monoclinic Cs2Ce2PaSe6 (cesium cerium protactinium selenide) in C2/m, no. 12 by r2SCAN+rVV10 → Pa–Se nearest-neighbor distance 2.87 Å, Ce–Se nearest-neighbor distance 2.98 Å, Cs–Se nearest-neighbor distance 3.62 Å
monoclinic ThTa2O7 (thorium tantalum oxide) in C2/m, no. 12 by r²SCAN → band gap pressure coefficient 10.0 meV/GPa, calculated volumetric deformation potential of the energy gap -1.83 eV, calculated derivative of the smallest direct gap with respect to ln V -1.85 eV, bulk modulus (K) 182 GPa